DFT results

PBEsol gives Br substituting for S (site 2 of 3) in Ag2CdGeS4 (space group Pmn21) (1 in 16) (remark: doubtful) a computed widest gap near the Fermi level of 0.441 eV. Experimentally, undoped Ag2CdGeS4 (orthorhombic, Pna2_1, Pna21) has a band gap of 2.32 eV.

r2SCAN+rVV10 predicts that Fe substituting for Ta in 2H-TaSe2 (space group P63/mmc) (1 in 8) has a density of states within about 0.4 eV of the Fermi level of 0.470 states/eV per atom, a spin polarisation near the Fermi level of -10.42 %, a net spin moment of the cell of 0.804 μB and a largest spin moment on one atom of 1.484 μB.